Relaxed structures from a DFT study of interstitial Be at the threading screw (c-type) dislocation in GaN (P63mc)

They can include metastable forms and reference structures, such as a clean host or a free molecule. Learned potentials proposed many of the starting structures, and made any amorphous part.

The defect in the dipole's cell (BeGa336N336), relaxed in r2SCAN:
673
Lattice="17.5781 -19.2567 2.5678 20.6375 19.2567 -2.5087 0 0 10.3674" pbc="T T T"
N 15.406 13.279 -1.404
N 16.974 10.527 -1.345
N 23.316 10.564 -1.301
N 24.902 13.327 -1.288
N 20.144 10.55 -1.245
N 18.56 13.307 -1.193
N 21.731 13.322 -1.161
N 23.307 16.09 -0.988
Ga 13.749 8.698 -0.924
Ga 26.52 8.727 -0.878
N 20.142 16.078 -0.947
Ga 15.354 11.44 -0.808
Ga 15.341 5.95 -0.663
Ga 24.914 5.988 -0.671
Ga 16.942 8.698 -0.688
Ga 23.326 8.729 -0.664
Ga 24.927 11.475 -0.728
Ga 20.135 8.715 -0.599
Ga 18.54 11.454 -0.622
Ga 21.733 11.469 -0.597
Ga 16.949 14.2 -0.579
Ga 18.537 5.962 -0.513
Ga 21.728 5.975 -0.513
Ga 20.138 14.208 -0.461
Ga 23.329 14.22 -0.507
Ga 23.317 3.234 -0.351
Ga 16.945 3.214 -0.332
Ga 20.134 3.224 -0.284
N 4.256 3.242 -0.248
Ga 18.551 16.953 -0.242
Ga 21.724 16.962 -0.222
Ga 12.194 0.464 0.018
Ga 15.374 0.468 -0.012
Ga 18.55 0.47 -0.004
Ga 21.713 0.477 -0.001
N 7.499 3.232 0.057
N 32.837 3.256 0.057
N 9.265 0.391 0.233
Ga 2.644 2.289 0.237
Ga 23.369 -2.271 0.36
Ga 5.835 2.287 0.354
Ga 34.475 2.258 0.425
N 28.288 -3.162 0.474
Ga 13.819 -2.283 0.48
N 9.053 5.952 0.498
N 31.231 5.97 0.515
Ga 26.565 -2.26 0.59
Be 30.182 0.129 0.576
N 29.537 3.246 0.702
N 10.619 8.705 0.687
Ga 24.97 -5.026 0.767
N 8.949 -3.147 0.778
N 10.739 3.217 0.804
N 29.657 8.738 0.753
N 7.433 -5.927 0.925
Ga 12.241 -5.022 0.912
Ga 10.633 -2.242 0.939
Ga 9.053 2.387 0.871
Ga 7.397 5.033 0.871
Ga 32.915 5.096 0.894
N 28.036 6.002 0.945
Ga 31.289 2.686 0.964
N 12.22 5.947 0.966
N 13.79 8.7 1.031
Ga 26.566 -7.784 1.069
N 31.461 -3.22 1.127
Ga 8.986 7.78 1.144
N 26.477 8.747 1.078
N 15.391 11.441 1.145
Ga 10.65 -7.77 1.151
Ga 28.157 -5.002 1.169
N 24.897 11.503 1.228
N 5.821 -3.166 1.318
N 26.414 3.281 1.345
N 15.366 5.923 1.293
N 24.867 5.997 1.282
N 16.961 8.689 1.265
N 23.3 8.738 1.289
N 18.552 11.466 1.331
Ga 29.74 -7.793 1.435
Ga 9.064 -4.984 1.367
N 13.793 3.14 1.434
Ga 10.583 5.026 1.387
Ga 29.661 5.085 1.357
N 18.542 5.937 1.441
N 21.713 5.958 1.44
N 20.132 8.711 1.354
N 21.722 11.487 1.357
N 16.978 14.225 1.375
N 23.311 14.255 1.448
Ga 7.479 -7.771 1.506
N 34.561 -3.181 1.515
Ga 12.162 7.789 1.529
N 20.141 14.238 1.493
Ga 29.867 -2.278 1.582
N 27.713 0.542 1.597
N 16.958 3.169 1.624
N 23.292 3.2 1.603
Ga 28.104 7.83 1.564
Ga 13.753 10.539 1.636
Ga 31.356 -5.069 1.667
N 7.17 -0.373 1.663
N 20.13 3.185 1.67
Ga 26.52 10.577 1.725
N 18.556 16.995 1.713
N 21.721 17.003 1.733
Ga 5.88 -5.032 1.789
N 4.183 -0.392 1.808
N 33.112 -0.359 1.847
Ga 26.484 5.112 1.836
Ga 15.343 7.784 1.833
Ga 15.368 13.256 1.83
Ga 7.403 -2.253 1.891
N 1.065 -0.412 1.857
N 36.164 -0.414 1.922
N 15.397 0.397 1.943
N 24.818 0.417 1.923
Ga 27.966 2.309 1.914
Ga 13.747 5.029 1.863
Ga 24.913 7.836 1.856
Ga 16.949 10.527 1.886
Ga 23.328 10.57 1.93
Ga 24.93 13.322 1.941
N 30.257 -0.399 2.004
N 12.243 0.292 1.974
N 18.555 0.421 1.951
N 21.705 0.429 1.953
Ga 18.54 7.792 1.993
Ga 21.73 7.811 2
Ga 20.138 10.549 1.986
Ga 18.545 13.286 2.036
Ga 32.963 -2.276 2.141
Ga 12.225 2.221 2.051
Ga 16.942 5.044 2.092
Ga 23.318 5.069 2.081
Ga 21.735 13.305 2.07
Ga 4.261 -2.281 2.191
N 20.185 -2.33 2.249
N 2.636 2.353 2.193
Ga 20.133 5.054 2.157
Ga 23.33 16.057 2.24
N 15.405 -16.027 2.333
N 18.621 -16.02 2.26
N 17.002 -2.338 2.272
N 23.372 -2.333 2.317
Ga 8.809 0.346 2.307
Ga 15.371 2.29 2.313
Ga 24.897 2.316 2.252
N 5.814 2.381 2.303
Ga 20.136 16.04 2.282
N 13.829 -2.361 2.432
Ga 18.547 2.301 2.389
Ga 21.725 2.309 2.382
N 34.485 2.359 2.385
N 17.012 -13.287 2.516
N 20.219 -13.283 2.515
N 18.604 -5.074 2.479
N 21.797 -5.073 2.521
N 18.611 -10.549 2.611
N 17.01 -7.811 2.632
N 20.208 -7.811 2.613
N 15.412 -5.081 2.584
N 26.591 -2.34 2.556
Ga 2.63 0.463 2.595
Ga 5.731 0.475 2.586
N 13.818 -13.267 2.675
N 23.429 -13.289 2.69
N 15.412 -10.544 2.695
N 21.816 -10.548 2.682
N 23.407 -7.808 2.747
N 24.991 -5.063 2.721
Ga 16.984 -0.454 2.694
Ga 20.14 -0.448 2.691
Ga 23.285 -0.441 2.708
Ga 26.457 -0.398 2.67
Ga 34.628 0.451 2.714
Ga 37.72 0.456 2.678
Ga 17.031 -16.974 2.816
N 13.812 -7.815 2.803
Ga 13.836 -0.458 2.75
Ga 31.699 0.569 2.781
N 8.969 2.272 2.827
N 31.309 2.466 2.812
N 7.426 5.062 2.824
N 32.877 5.111 2.846
N 25.015 -10.554 2.91
N 12.203 -10.535 2.928
N 12.229 -5.09 2.864
N 10.677 -2.421 2.899
N 26.596 -7.807 3.024
Ga 18.6 -3.204 2.97
Ga 21.776 -3.199 2.998
Ga 4.216 3.215 2.979
Ga 15.436 -14.223 3.148
Ga 18.619 -14.219 3.069
Ga 21.8 -14.219 3.149
N 10.61 -7.769 3.108
N 28.181 -5.074 3.122
Ga 15.435 -3.21 3.064
Ga 10.716 -0.534 3.107
N 9.032 7.768 3.102
Ga 17.023 -11.467 3.248
Ga 20.205 -11.465 3.243
Ga 17.022 -5.96 3.203
Ga 20.198 -5.956 3.176
Ga 24.963 -3.172 3.154
Ga 15.433 -8.712 3.349
Ga 18.613 -8.712 3.258
Ga 21.793 -8.709 3.319
Ga 23.377 -5.948 3.298
N 9.011 -4.99 3.328
Ga 7.384 3.182 3.271
Ga 32.969 3.258 3.332
N 10.628 4.973 3.348
N 29.639 5.05 3.31
Ga 23.386 -11.468 3.4
Ga 13.842 -11.446 3.407
N 29.783 -7.796 3.391
Ga 13.85 -5.972 3.387
Ga 12.299 -3.24 3.365
Ga 24.97 -8.715 3.529
N 7.434 -7.75 3.464
N 29.856 -2.517 3.498
N 12.204 7.754 3.487
N 28.069 7.805 3.52
Ga 12.239 -8.699 3.582
Ga 26.54 -5.959 3.585
N 31.416 -5.089 3.616
N 13.79 10.529 3.592
Ga 10.65 -11.452 3.706
Ga 10.655 -5.931 3.733
N 5.847 -4.978 3.747
Ga 28.126 -3.237 3.665
Ga 8.982 5.928 3.723
Ga 31.296 5.959 3.738
N 26.488 10.57 3.68
N 7.432 -2.17 3.85
N 27.962 2.311 3.849
N 13.794 4.987 3.82
N 26.453 5.072 3.792
N 15.375 7.765 3.788
N 24.89 7.817 3.81
N 16.967 10.535 3.839
N 15.382 13.298 3.782
Ga 9.064 -8.687 3.914
Ga 28.148 -8.712 3.858
Ga 29.757 -0.619 3.888
Ga 29.632 3.228 3.938
N 18.551 7.781 3.946
Ga 10.572 8.7 3.915
N 20.14 10.553 3.939
N 23.312 10.569 3.884
N 24.898 13.331 3.896
Ga 29.74 -5.96 4.013
Ga 9.081 -3.164 3.983
N 12.24 2.177 3.996
Ga 10.566 3.14 3.998
N 16.962 5.013 4.046
N 23.299 5.045 4.036
N 21.722 7.799 3.954
Ga 29.703 8.726 3.982
N 18.552 13.311 3.99
N 21.725 13.326 4.024
N 32.985 -2.259 4.088
N 4.261 -2.231 4.147
N 20.133 5.029 4.111
Ga 7.479 -5.927 4.153
N 24.863 2.289 4.211
Ga 12.153 5.934 4.194
Ga 28.102 5.982 4.187
N 20.124 16.084 4.238
N 23.299 16.094 4.197
N 15.376 2.247 4.266
N 18.548 2.265 4.343
N 21.715 2.275 4.338
Ga 13.748 8.7 4.259
Ga 26.517 8.734 4.308
Ga 31.379 -3.298 4.361
Ga 15.345 11.45 4.374
Ga 5.901 -3.175 4.544
N 2.66 0.504 4.547
N 5.857 0.538 4.519
Ga 15.341 5.951 4.52
Ga 24.907 6 4.517
Ga 16.939 8.703 4.495
Ga 23.322 8.734 4.521
Ga 24.925 11.479 4.457
N 16.963 -0.492 4.648
N 20.137 -0.485 4.645
N 26.386 -0.477 4.65
N 37.699 0.495 4.632
Ga 26.476 3.274 4.579
Ga 20.132 8.718 4.584
Ga 18.537 11.457 4.561
Ga 21.73 11.472 4.588
Ga 16.939 14.202 4.601
Ga 34.526 -3.231 4.732
N 13.768 -0.509 4.706
N 23.285 -0.485 4.661
N 31.361 0.429 4.702
N 34.533 0.484 4.669
Ga 13.739 3.202 4.657
Ga 18.536 5.964 4.671
Ga 21.725 5.98 4.67
Ga 20.131 14.211 4.723
Ga 23.325 14.222 4.677
N 17.033 -16.912 4.773
Ga 28.015 0.497 4.814
Ga 23.312 3.242 4.829
N 18.586 -3.229 4.925
Ga 7.511 -0.403 4.903
N 4.258 3.243 4.936
Ga 16.945 3.215 4.852
Ga 20.133 3.225 4.899
Ga 18.524 16.95 4.946
N 18.616 -14.17 5.023
N 15.384 -3.233 5.02
N 21.785 -3.229 4.955
Ga 4.271 -0.45 5.044
Ga 21.712 16.963 4.963
N 15.421 -14.167 5.103
N 21.808 -14.165 5.102
N 20.202 -5.967 5.13
N 24.991 -3.227 5.116
Ga 1.078 -0.463 5.091
Ga 32.931 -0.515 5.117
N 10.463 -0.405 5.087
Ga 24.862 0.511 5.131
N 17.011 -11.436 5.201
N 20.211 -11.436 5.196
N 18.607 -8.702 5.211
N 16.999 -5.966 5.157
Ga 36.12 -0.482 5.163
Ga 12.194 0.464 5.203
Ga 15.375 0.469 5.172
Ga 18.552 0.471 5.182
Ga 21.717 0.482 5.185
N 7.5 3.232 5.241
N 15.405 -8.699 5.303
N 21.811 -8.706 5.273
N 13.792 -5.962 5.343
N 23.407 -5.969 5.255
N 12.162 -3.206 5.329
N 32.856 3.225 5.266
N 13.814 -11.426 5.361
N 23.411 -11.449 5.354
N 9.264 0.39 5.418
Ga 2.647 2.289 5.422
Ga 18.626 -16.043 5.489
N 12.199 -8.698 5.538
N 25.01 -8.722 5.485
N 26.604 -5.968 5.545
Ga 16.997 -2.283 5.502
Ga 20.18 -2.28 5.478
Ga 23.362 -2.267 5.543
Ga 5.836 2.287 5.538
Ga 15.459 -16.043 5.556
N 28.215 -3.199 5.629
Ga 34.499 2.259 5.609
Ga 17.03 -13.292 5.747
Ga 20.205 -13.291 5.745
N 10.612 -11.456 5.662
N 10.589 -5.934 5.692
Ga 18.604 -5.034 5.71
Ga 13.819 -2.282 5.664
Ga 26.537 -2.246 5.743
N 9.054 5.95 5.682
N 31.243 5.961 5.694
Ga 18.614 -10.539 5.842
N 28.196 -8.727 5.816
Ga 20.202 -7.786 5.844
Ga 15.422 -5.036 5.815
Ga 21.788 -5.031 5.751
Ga 13.863 -13.273 5.916
Ga 23.383 -13.3 5.917
Ga 15.435 -10.534 5.928
Ga 21.796 -10.541 5.912
N 9.021 -8.696 5.87
Ga 17.02 -7.786 5.864
Ga 24.966 -5.021 5.949
Ga 31.294 2.21 5.86
N 29.627 3.192 5.881
N 10.62 8.701 5.871
N 29.661 8.728 5.938
Ga 13.833 -7.787 6.033
Ga 23.386 -7.788 5.976
N 29.786 -5.954 5.973
N 8.947 -3.145 5.963
N 10.74 3.215 5.989
Ga 24.978 -10.555 6.139
N 7.431 -5.924 6.109
Ga 12.241 -5.021 6.096
Ga 10.633 -2.242 6.123
Ga 9.053 2.386 6.055
Ga 7.398 5.033 6.055
Ga 32.889 5.028 6.081
N 12.221 5.945 6.15
N 28.078 5.955 6.142
Ga 12.242 -10.536 6.157
N 13.792 8.695 6.215
Ga 10.65 -7.766 6.336
Ga 26.56 -7.79 6.251
Ga 28.129 -5.019 6.345
N 31.388 -3.173 6.295
Ga 8.986 7.779 6.328
N 26.49 8.728 6.263
N 15.393 11.437 6.327
N 16.963 8.686 6.449
N 24.902 11.495 6.412
N 5.817 -3.164 6.503
N 26.488 3.173 6.533
Ga 29.723 5.007 6.535
N 15.369 5.921 6.477
N 24.9 5.957 6.471
N 20.138 8.706 6.538
N 23.313 8.723 6.475
N 18.557 11.46 6.514
N 21.727 11.481 6.541
Ga 29.737 -7.79 6.615
Ga 9.063 -4.982 6.552
Ga 29.697 -2.277 6.62
N 13.796 3.138 6.618
Ga 10.583 5.025 6.571
N 18.547 5.934 6.625
N 21.725 5.948 6.625
N 16.987 14.214 6.555
N 23.314 14.252 6.631
Ga 7.478 -7.768 6.691
N 34.531 -3.176 6.69
Ga 12.163 7.787 6.713
Ga 28.117 7.798 6.745
N 20.144 14.237 6.676
Ga 31.325 -5.04 6.846
N 7.166 -0.372 6.848
N 28.195 0.346 6.802
N 16.964 3.167 6.809
N 23.323 3.183 6.788
Ga 13.757 10.533 6.821
N 20.143 3.18 6.855
Ga 26.525 10.564 6.907
N 18.557 16.994 6.899
N 21.723 17.003 6.917
Ga 5.878 -5.03 6.973
N 1.038 -0.41 7.044
N 4.173 -0.391 6.993
Ga 28.12 2.277 7.018
Ga 13.749 5.028 7.047
Ga 26.525 5.051 7.012
Ga 15.346 7.782 7.017
Ga 24.928 7.811 7.039
Ga 15.374 13.252 7.01
Ga 7.4 -2.252 7.075
N 32.903 -0.396 7.079
N 36.088 -0.415 7.117
N 15.403 0.396 7.127
N 18.572 0.419 7.136
N 21.749 0.425 7.139
N 24.934 0.412 7.093
Ga 16.952 10.524 7.069
Ga 23.334 10.56 7.113
Ga 24.933 13.317 7.124
N 29.476 -0.334 7.159
N 12.246 0.291 7.158
Ga 12.227 2.221 7.235
Ga 18.543 7.789 7.176
Ga 21.736 7.803 7.185
Ga 20.142 10.544 7.17
Ga 18.551 13.28 7.22
Ga 32.912 -2.319 7.327
Ga 16.946 5.042 7.276
Ga 20.14 5.05 7.341
Ga 23.332 5.056 7.266
Ga 21.739 13.301 7.253
N 18.627 -16.018 7.444
Ga 4.255 -2.279 7.375
N 20.195 -2.329 7.433
N 2.629 2.352 7.377
Ga 23.331 16.056 7.423
N 15.422 -16.023 7.513
N 17.006 -2.338 7.456
N 23.396 -2.332 7.502
Ga 8.807 0.346 7.493
Ga 15.375 2.289 7.497
Ga 24.928 2.306 7.457
N 5.811 2.381 7.487
Ga 20.139 16.04 7.465
N 13.831 -2.361 7.615
Ga 18.555 2.3 7.574
Ga 21.74 2.307 7.569
N 34.462 2.341 7.565
N 17.012 -13.285 7.701
N 20.219 -13.283 7.699
N 18.606 -5.073 7.663
N 21.801 -5.069 7.705
N 26.627 -2.383 7.718
N 18.611 -10.548 7.795
N 17.009 -7.812 7.817
N 20.209 -7.809 7.797
N 15.413 -5.081 7.768
Ga 2.614 0.463 7.778
Ga 5.724 0.475 7.77
N 13.806 -13.284 7.87
N 23.429 -13.29 7.874
N 15.409 -10.549 7.881
N 21.816 -10.548 7.866
N 23.408 -7.808 7.93
N 24.996 -5.065 7.905
Ga 13.839 -0.459 7.934
Ga 16.994 -0.454 7.877
Ga 26.51 -0.464 7.851
Ga 20.164 -0.448 7.874
Ga 23.342 -0.44 7.89
Ga 34.505 0.437 7.881
Ga 31.345 0.452 7.863
Ga 37.674 0.453 7.86
N 31.254 2.335 7.892
Ga 17.039 -16.973 8.001
N 13.811 -7.816 7.987
N 12.23 -5.091 8.047
N 8.967 2.272 8.011
N 7.425 5.061 8.008
N 32.852 5.061 8.036
N 25.014 -10.557 8.094
N 12.203 -10.539 8.113
N 10.678 -2.421 8.083
N 26.594 -7.816 8.207
Ga 15.437 -3.21 8.248
Ga 18.606 -3.202 8.154
Ga 21.789 -3.194 8.183
Ga 4.211 3.214 8.163
Ga 15.434 -14.224 8.334
Ga 18.619 -14.218 8.254
Ga 21.8 -14.219 8.333
N 10.61 -7.772 8.293
N 28.182 -5.112 8.307
Ga 24.983 -3.177 8.349
Ga 10.717 -0.535 8.29
N 9.032 7.768 8.285
Ga 17.022 -11.467 8.432
Ga 20.205 -11.464 8.427
Ga 18.613 -8.711 8.442
Ga 17.023 -5.96 8.387
Ga 20.201 -5.953 8.36
Ga 32.873 3.173 8.44
Ga 15.431 -8.716 8.534
Ga 21.793 -8.709 8.503
Ga 23.379 -5.948 8.482
N 9.011 -4.992 8.512
Ga 12.3 -3.24 8.549
Ga 7.382 3.182 8.454
N 10.627 4.972 8.532
N 29.645 5.001 8.499
Ga 13.835 -11.462 8.592
Ga 23.385 -11.469 8.584
N 7.436 -7.756 8.648
N 29.786 -7.807 8.573
Ga 13.851 -5.973 8.571
N 29.879 -2.58 8.567
Ga 24.967 -8.719 8.714
N 12.204 7.753 8.671
N 28.072 7.791 8.7
Ga 12.24 -8.703 8.766
Ga 26.535 -5.974 8.776
N 31.417 -5.093 8.798
N 13.793 10.526 8.777
Ga 10.654 -11.468 8.889
Ga 10.655 -5.934 8.916
N 5.848 -4.981 8.931
Ga 28.147 -3.299 8.864
Ga 8.981 5.928 8.906
Ga 31.288 5.936 8.918
N 26.491 10.563 8.862
Ga 28.148 -8.717 9.042
N 7.432 -2.171 9.034
N 27.968 2.232 8.981
N 13.793 4.987 9.004
N 26.461 5.04 8.963
N 15.376 7.763 8.972
N 24.896 7.805 8.992
Ga 9.065 -8.696 9.097
Ga 29.498 -0.824 9.061
Ga 29.649 3.16 9.103
N 18.554 7.777 9.129
N 21.726 7.794 9.137
Ga 10.573 8.7 9.099
Ga 29.75 -5.979 9.201
Ga 9.082 -3.165 9.167
N 12.239 2.177 9.179
Ga 10.565 3.14 9.181
N 16.963 5.012 9.23
N 23.303 5.036 9.219
Ga 29.702 8.718 9.163
Ga 7.48 -5.931 9.336
N 33.005 -2.3 9.272
N 4.262 -2.232 9.33
N 20.135 5.027 9.294
N 15.376 2.247 9.45
N 24.871 2.267 9.408
Ga 12.153 5.934 9.377
Ga 28.104 5.964 9.354
N 18.548 2.264 9.527
N 21.715 2.272 9.521
Ga 31.382 -3.306 9.555
Ga 5.902 -3.177 9.727
N 2.657 0.504 9.729
N 5.856 0.538 9.702
N 26.324 -0.565 9.774
N 16.961 -0.493 9.831
N 20.133 -0.488 9.825
N 23.276 -0.493 9.835
N 31.233 0.133 9.769
N 34.507 0.494 9.824
N 37.69 0.496 9.811
Ga 13.738 3.202 9.84
Ga 26.497 3.25 9.763
Ga 34.539 -3.25 9.925
N 13.768 -0.51 9.889
N 17.018 -16.916 9.957
N 18.586 -3.231 10.109
N 21.789 -3.231 10.139
Ga 7.511 -0.403 10.086
Ga 27.857 0.506 10.127
N 18.611 -14.174 10.207
N 15.384 -3.235 10.204
Ga 4.269 -0.449 10.226
N 15.413 -14.182 10.289
N 21.806 -14.166 10.286
N 16.998 -5.969 10.341
N 20.203 -5.968 10.313
N 25.007 -3.235 10.311
Ga 1.073 -0.462 10.27
Ga 32.94 -0.539 10.26
Ga 36.106 -0.474 10.334
N 10.464 -0.406 10.269
Ga 24.854 0.484 10.341
N 17.008 -11.443 10.385
N 20.209 -11.438 10.379
N 18.606 -8.705 10.395
N 23.409 -5.971 10.438
N 13.806 -11.445 10.545
N 23.411 -11.449 10.538
N 15.402 -8.706 10.487
N 21.811 -8.707 10.456
N 13.792 -5.965 10.527
N 12.163 -3.208 10.512
Ga 15.432 -16.061 10.742
Ga 18.615 -16.049 10.672
N 12.198 -8.705 10.723
N 25.014 -8.719 10.67
N 26.619 -5.958 10.735
Ga 16.998 -2.284 10.685
Ga 20.182 -2.281 10.661
N 10.609 -11.473 10.847
Ga 17.022 -13.3 10.929
Ga 20.202 -13.294 10.928
N 10.59 -5.937 10.875
Ga 18.604 -5.036 10.893
Ga 21.789 -5.033 10.935
Ga 18.611 -10.543 11.025
N 28.198 -8.728 10.999
Ga 17.017 -7.79 11.047
Ga 20.202 -7.788 11.027
Ga 15.421 -5.038 10.998
Ga 13.841 -13.302 11.084
Ga 23.382 -13.3 11.101
Ga 15.428 -10.545 11.109
Ga 21.795 -10.543 11.096
N 9.022 -8.702 11.053
Ga 13.831 -7.791 11.217
Ga 23.386 -7.789 11.16
N 29.801 -5.959 11.159
Ga 24.979 -10.553 11.323
Ga 12.239 -10.546 11.338
